Computed values

When the (001) surface of low cristobalite (SiO2) (thickness t = 8.8 Å) is calculated with HSE06@PBE, the ionisation energy is 9.46 eV. As measured, SiO2 (amorphous) has an ionisation energy of 9.4 eV. When the (110) surface of orthorhombic WMoSi4 [No. 67] (thickness t = 7.9 Å) is calculated with rev-vdW-DF2, the density of states N(E) averaged over approximately EF ± 0.2 eV is 0.431 states/eV per atom.